Q: What does optB88-vdW//rev-vdW-DF2 give for Mo(CH2CHCHCH2)3* → Mo(CH2CHCHCH2)2* + CH2CHCHCH2* on Mo(110) (remark: the same calculation in rev-vdW-DF2 missed its lab check; the barrier may be far too high, as the path may not begin at the reactant's lowest pose; no saddle, as the path falls straight to the products)?
A: The top of the proposed energy profile, referenced to the adsorbed reactant is 0.87 eV and the apparent activation energy along the proposed path, relative to the reactant in the gas phase is -4.84 eV.

Task: estimate the ωB97M(2)//PBE0-D3(BJ) result for the gas-phase reaction Ti(NH2)4 → Ti(NH2)3 + NH2 (remark: not checked against measurements).
Answer: bond dissociation enthalpy (BDE) at 298 K 360.5 kJ/mol

Q: What does r2SCAN+rVV10//rev-vdW-DF2 give for Ta(CH3O)2N adsorbed on (10-11)-oriented ε-TaN terminated by nitrogen atoms (remark: the same calculation in rev-vdW-DF2 missed its lab check)?
A: The formation energy relative to Ta(s), CH4(g), H2O(g), NH3(g) and H2(g) is -3.06 eV.

Task: estimate the r2SCAN+rVV10 result for Hf0.75Zr0.25O2 in the polar orthorhombic phase (space group Pca2_1, No. 29) with uncompensated V_O on 6.25% of O sites (fully relaxed, single Hf24Zr8O60 SQS) (remark: not checked against measurements).
Answer: a-axis lattice parameter 5.233 angstrom, b lattice parameter 5.027 angstrom and cell parameter c 5.023 angstrom

Q: What does HSE06 on r2SCAN geometries give for an H atom (of a hydroxyl; nearest O at 1.012 and 1.59 Å; its O has Ga at 1.93 Å (which has 3 O), In at 2.09 Å (5 O), In at 2.62 Å (6 O)) at interstitial H (charge -1; as a hydroxyl; nearest metals Ga at 2.5 Å, In at 2.6 Å, In at 2.8 Å, In at 2.8 Å and In at 3.1 Å) in low-density amorphous InGaZnO4 (5.24 g/cm³) (remark: such values missed their lab check, which had only other elements; a learned potential made the glass; metals trap two of the electrons, and in HSE06 such forms are almost never as stable as charge +1)?
A: The ²H QCC (C_Q) is 0.168 MHz and the EFG asymmetry parameter η is 0.13.

Task: estimate the ωB97M-V/SMD//B3LYP-D4 with 12 explicit outer waters plus a DLPNO-CCSD(T) correction found without them result for the solution-phase equilibrium C6H4O2²⁻ + [Sn(H2O)5]²⁺ ⇌ [Sn(C6H4O2)(H2O)2]⁰ + 3 H2O (solvent: water) (ligand, in any protonation state: catecholate) (remark: the same calculation in ωB97M-V/SMD missed its lab check; the method's mean absolute error on like measurements is 2.3 log units).
Answer: decadic logarithm of the complexation constant at 25 °C 22.2

Q: What does r2SCAN + a Boltzmann size-effect model give for C15 MgCu2 ((110) single crystal, transport along [1-10], fully diffuse surface scattering (p = 0)) (remark: not checked against measurements; its bulk resistivity comes from a calculation that missed its lab check)?
A: The resistivity of a 5 nm wide square wire at 295 K is 16.1 μΩ·cm, the resistivity of a 10 nm wide square wire at 295 K is 10.6 μΩ·cm and the resistivity of a 20 nm wide square wire at 295 K is 7.71 μΩ·cm.

Task: estimate the r2SCAN ΔSCF on r2SCAN+rVV10 geometries result for a C atom (in C6H18N3Zr; bonded to 3 H and N; one of 6 alike) of the adsorbed product of the step O-H* + Zr(NMe2)4 → O-Zr(NMe2)3* + HNMe2 on hydroxylated α-Al2O3(0001) (15.3 bridging OH/nm²) (coverage 0.73 × 10¹⁴ cm⁻²) (remark: its lab check passed, but had no case like this; the product may have lower forms).
Answer: C 1s binding energy (referenced to the vacuum level of the adsorbate-free surface, calibrated to one measured line) 289.40 eV